r²SCAN predicts that Sr2Cu5Ga4 (Fmmm) has a cell volume per atom of 18.4 Å³ per atom.

r²SCAN gives La5AuSi2 (I4/mcm, #140) a cell volume per atom of 29.0 Å³ per atom.

r2SCAN+rVV10 predicts that Rb2NpSbTe4 (P2/m) has a cell volume per atom of 37.9 Å³ per atom.

r²SCAN predicts that Y2Pd6P3 (P-62m, #189) has a cell volume per atom of 17.1 Å³ per atom.

r2SCAN+U gives RbTl2PuBr6 (P21/c, #14) a cell volume per atom of 38.5 Å³ per atom.

r²SCAN predicts that Y3P2Se (Immm, #71) has a cell volume per atom of 23.2 Å³ per atom.

r²SCAN gives Ba4Cu3SnO9 (Pm-3n, #223) a cell volume per atom of 14.9 Å³ per atom.

r²SCAN gives Sr3Ag8In3 (Immm, #71) a cell volume per atom of 24.0 Å³ per atom.

r2SCAN+rVV10 predicts that AgSn3Se4 (I4/mmm, #139) has a cell volume per atom of 24.7 Å³ per atom.

r²SCAN predicts that Y2Co (C2/m, #12) has a cell volume per atom of 25.4 Å³ per atom.

r²SCAN gives Ca2Ir4GaGe3 (P-4m2, #115) a cell volume per atom of 17.9 Å³ per atom.

r²SCAN gives Sc4AsP2S (P2/m) a cell volume per atom of 19.0 Å³ per atom.